DFT results

[TASK] O vacancy with added F near the interface of orthorhombic Hf0.5Zr0.5O2(100) on amorphous SiO2, located 0.3 Å inside the orthorhombic Hf0.5Zr0.5O2 layer from interface 1 (remark: one site in one model; a metastable level in HSE06; the same calculation in HSE06 missed its lab check): E(0/-1) − E_v, orthorhombic Hf0.5Zr0.5O2 = 5.15 eV